DFT results

Calculations on BaVHO2 (Cmcm, No. 63) with r²SCAN+U+rVV10 yield a largest atomic magnetic moment of 1.18 μ_B, a net magnetization of 0.00 T and an energy change from FM to the most stable non-FM ordering of -128 meV per magnetic atom.
With r²SCAN, we obtain for Fe3Cr3S8 (R-3m) a largest atomic magnetic moment of 3.31 μ_B, a net magnetization of 0.20 T, an abs(P(EF)) of 47 % and an energy change from FM to the most stable non-FM ordering of -154 meV per magnetic atom.
With r²SCAN, we obtain for uranium oxytelluride (P4/nmm, No. 129) a largest atomic magnetic moment of 1.79 μ_B, a net magnetization of 0.38 T and an energy change from FM to the most stable non-FM ordering of 6 meV per magnetic atom. As measured, UOTe (P4/nmm) has an ordered moment of 2 μB (PbFCl type, for U).
With r²SCAN+rVV10, we obtain for Co2NCl (Pna21, No. 33) a largest atomic magnetic moment of 1.89 μ_B and a net magnetization of 0.00 T.
Calculations on lithium hexafluoroferrate (R-3, No. 148) with r²SCAN+U yield a largest atomic magnetic moment of 4.09 μ_B, a net magnetization of 0.00 T and an energy change from FM to the most stable non-FM ordering of -1 meV per magnetic atom.
With r²SCAN, we obtain for Ag2FeO4 (Fd-3m) a largest atomic magnetic moment of 1.38 μ_B, a net magnetization of 0.00 T and an energy change from FM to the most stable non-FM ordering of -11 meV per magnetic atom.
Calculations on Li2CuScO4 (I-4m2, No. 119) with r²SCAN yield a largest atomic magnetic moment of 0.71 μ_B, a net magnetization of 0.00 T and an energy change from FM to the most stable non-FM ordering of -95 meV per magnetic atom.
Calculations on NpCoC2 (Amm2) with r²SCAN (remark: the magnetic order is undecided) yield a largest atomic magnetic moment of 3.30 μ_B, a net magnetization of 0.00 T, an abs(P(EF)) of 0.0 % and an energy change from FM to the most stable non-FM ordering of -3 meV per magnetic atom.